Simulation summary

[r²SCAN] Zn8Ag3Sc in P3m1 (remark: doubtful): energy of mixing ΔE_mix (reference states: ScZn2 and AgZn2, both in space group P63/mmc) = -13.96 meV/atom